Computed values

At the PBE level, rhombohedral LaUO₄ in R-3m shows a volume of 14.1 Å³ per atom.

According to r²SCAN, tetragonal Zr₂CoAuSn₂ in I-42d has a formation energy of -0.62 eV per atom.